Crystal & System & Functional & Remark & Result \\
\hline
H$_{3}$PO$_{4}$-mediated Si–N bond breaking with H$_{3}$O⁺ participation in the Si(NH$_{2}$)$_{2}$(OH)-NH$_{2}$ cluster model of SiN_x in aqueous media & 1 M pre-complexed etchant, +3 explicit H2O, associative route & ωB97M-V/SMD//B3LYP-D4 & this method missed its lab check & electronic energy of the fourth transition state relative to the separated reactants (H transfer) -221.3 kJ/mol; electronic energy of the fourth intermediate relative to the separated reactants (adduct) -243.0 kJ/mol; electronic energy of the fifth transition state relative to the separated reactants (Si-N breaks) -183.7 kJ/mol; electronic energy of the product complex relative to the separated reactants -269.5 kJ/mol \\
the aqueous cleavage of the Si-N bond of SiF3-NHSiH3 (a cluster model of silicon nitride) by water (helped by H2SO4) & 3 further explicit waters, etchant at 1 mol/L, its parts already together, associative path & ωB97M-V/SMD//B3LYP-D4 & this method missed its lab check & electronic energy of the fourth transition state relative to the separated reactants (Si-O breaks and H transfer) -62.9 kJ/mol \\